We ran DFT-r2SCAN on monoclinic ZrY5P6 in C2/m and found that its dNN(Zr–P) is 2.72 angstrom and its dNN(Y–P) is 2.80 angstrom. When orthorhombic Pt3La2Si in Pmm2 is calculated with DFT-r2SCAN, the mean La Bader volume is 20.7 Å³, the mean Pt Bader volume is 25.7 Å³ and the mean Si Bader volume is 15.8 Å³.